Calculated properties

Formula & System & Method & Remark & Removal energy at the easiest site found, with any ligands taken from the surface [eV] \\
\hline
4H-SiC(000$\bar{1}$) with one H on each top C atom, after adsorbing 12.2 O per nm² & removal of one surface atom as SiO(g), 0.98 nm² slab cell & HSE06//r2SCAN+rVV10 & not checked against measurements; a rebuilt layer, which a real surface needn't reach; an upper bound; on the hexagonally stacked one of this polytype's two terraces & 11.33 \\
Ge(110), with one H on each top Ge atom, after adsorbing 4.4 HCl per nm² & removal of one surface atom as GeHCl2(g), 1.36 nm² cell & RPBE//r2SCAN+rVV10 & not checked against measurements; a rebuilt layer, which a real surface needn't reach; an upper bound & 1.76 \\